Computed values

Within r2SCAN+rVV10 on rescaled r2SCAN geometries, F trapped at a vacancy of Ti in TiC (Fm-3m) (F coordinated by 5 Ti and 2 C, host C displaced from the lattice sites) (remark: not checked against measurements; the lone vacancy reconstructs, with host C displaced off the lattice sites) is found to have a vacancy trapping energy of interstitial fluorine neglecting zero-point energy (positive when trapping is favorable) of 4.04 eV and a F–vacancy binding energy (relative to interstitial F, positive for attraction, with r2SCAN ZPE correction) of 4.04 eV.

F trapped at a vacancy of N in AlTi₂N (P6₃/mmc) (nearest neighbors of F: 6 Ti) was studied in r2SCAN (remark: not checked against measurements), where its vacancy trapping energy of interstitial fluorine neglecting zero-point energy (positive when trapping is favorable) equals 1.13 eV and its E_bind(F_i–vacancy) incl. ZPE (attraction positive) equals 1.11 eV.

Within PBEsol on rescaled r2SCAN geometries, F trapped at a vacancy in Nb (Im-3m) (nearest neighbors of F: 5 Nb) (remark: not checked against measurements) is found to have a vacancy trapping energy of interstitial fluorine neglecting zero-point energy (positive when trapping is favorable) of 1.84 eV and a F–vacancy binding energy (relative to interstitial F, positive for attraction, with r2SCAN ZPE correction) of 1.85 eV.

Within RPBE on rescaled r2SCAN geometries, F trapped at a vacancy of C in Mo₂C (Pbcn) (F with 4 Mo and 2 C neighbors) (remark: not checked against measurements) is found to have a vacancy trapping energy of interstitial fluorine neglecting zero-point energy (positive when trapping is favorable) of 0.72 eV and a F–vacancy binding energy (relative to interstitial F, positive for attraction, with r2SCAN ZPE correction) of 0.69 eV.